Simulation summary

Within HSE06, an As dangling bond (backed by one As, one Ga and one In) with added F near the interface of Al2O3 on As-terminated In0.5Ga0.5As(001) (interface 1 (Al2O3 on the upper As-terminated In0.5Ga0.5As(001) face), 0.9 Å into the In0.5Ga0.5As) (remark: one site in one model; the passivant doesn't stay bonded at the defect; the defect moves or rebonds away from this site) is found to have a total spin moment in charge state 0 of 0.00 Bohr magnetons, a d(F–Al), shortest bond of the F atom, q = 0 of 1.69 Å and an IAO charge on the fluorine atom (q = 0) of -0.59 e.

Within HSE06, interstitial H near the interface of SiO2 on the polar faces of GaN (2.4 Å into the amorphous SiO2 from interface 2, the N face, (000-1), of GaN against SiO2, bonded to 1 O at charge +1, bonded to 1 Ga at charge -1) (remark: one site in one model; its depth differs with its charge) is found to have a total spin moment in charge state -1 of 0.00 Bohr magnetons, a d(H–Ga), shortest bond of the H atom, q = -1 of 1.542 Å and an IAO charge on the hydrogen atom (q = -1) of -0.17 e.

Within HSE06, an interstitial H atom near the interface of Al2O3 with GaN(0001) (N-face (000-1) GaN against Al2O3, interface 2, 5.1 Å into the GaN, neighbours 1 N (charge +1) or 3 Ga (charge -1)) (remark: one site in one model) is found to have a total spin moment in charge state -1 of 0.00 Bohr magnetons, a d(H–Ga), shortest bond of the H atom, q = -1 of 1.774 Å and an IAO charge on the hydrogen atom (q = -1) of -0.24 e.

Within HSE06, substitutional N at one S site next to a vacant S site in the same S plane of freestanding single-layer 2H-WS2 (remark: such sites, shapes and spins missed their lab check) is found to have a total magnetic moment (spin only) in charge state +1 of 0.0 Bohr magnetons, a nearest-neighbour N–W distance in charge state +1 of 1.98 Å, a QB(N) at q = +1 of -1.26 e, a total magnetic moment (spin only) in charge state 0 of 1 Bohr magnetons, a nearest-neighbour N–W distance in charge state 0 of 1.98 Å and a QB(N) at q = 0 of -1.26 e.